We ran ωB97M-V//ωB97X-D3(BJ) on gaseous MoH2Cl2⁺ (rearranged, cation of: dichlorodihydridomolybdenum) (remark: a ground state's spin is unsure) and found that its 2S+1 (ground state) is 4.